[PET-OMAD-S (machine-learned potential)] BaRu2BP (I4mm), neutral B vacancy, 25-atom cell, from the pure elements: formation energy = 2.97 eV
[HSE] Sc6PtBi2 (P31m, #157), neutral bismuth vacancy (V_Bi), 27-atom cell, from the pure elements (remark: doubtful: it includes the strain energy of another functional's geometry): formation energy = 3.39 eV
[PET-OMat-S (machine-learned potential)] Mg2Cd2S3Te (R3m, #160), neutral tellurium vacancy (V_Te), 32-atom cell, from the pure elements: formation energy = 2.86 eV
[HSE06+D3(BJ)] PbCdBr2I2 (C2/m, #12), neutral copper interstitial defect (Cu_i), 36-atom cell, from the pure elements (remark: doubtful: it includes the strain energy of another functional's geometry): formation energy = 2.32 eV